First-principles data

- La8Ag2In intermetallic (C2/m): r2SCAN In 5s PDOS per atom integrated over occupied states 1.2, centre of gravity of the occupied In 5s states with respect to the Fermi energy -5.29 eV, In 5p PDOS per atom integrated over occupied states 2.2, centre of gravity of the occupied In 5p states with respect to the Fermi energy -1.28 eV
- sodium palladium zirconium fluoride NaPdZr2F11 (C2/m): r2SCAN Pd 4d PDOS per atom integrated over occupied states 8.2, centre of gravity of the occupied Pd 4d states with respect to the top of the valence band -1.22 eV, Zr 4d PDOS per atom integrated over occupied states 1.5, centre of gravity of the occupied Zr 4d states with respect to the top of the valence band -4.61 eV, F 2p PDOS per atom integrated over occupied states 5.6, centre of gravity of the occupied F 2p states with respect to the top of the valence band -3.49 eV
- barium calcium rhodium germanide BaCaRh2Ge2 (P4mm): r²SCAN+rVV10 Ba 5p PDOS per atom integrated over occupied states 6.0, centre of gravity of the occupied Ba 5p states with respect to the Fermi energy -13.92 eV, Rh 4d PDOS per atom integrated over occupied states 8.4, centre of gravity of the occupied Rh 4d states with respect to the Fermi energy -2.93 eV, Ge 4s PDOS per atom integrated over occupied states 1.6, centre of gravity of the occupied Ge 4s states with respect to the Fermi energy -8.86 eV
- YPt2GeSi (P4/nmm): r2SCAN Y 4d PDOS per atom integrated over occupied states 2.1, centre of gravity of the occupied Y 4d states with respect to the Fermi energy -2.89 eV, Pt 5d PDOS per atom integrated over occupied states 9.0, centre of gravity of the occupied Pt 5d states with respect to the Fermi energy -4.36 eV, Ge 4s PDOS per atom integrated over occupied states 1.4, centre of gravity of the occupied Ge 4s states with respect to the Fermi energy -9.31 eV